DFT results

revPBE run on orthorhombic Li7 Pb2 in Cmmm finished: density of states N(E) averaged over approximately EF ± 0.4 eV = 0.192 states/eV per atom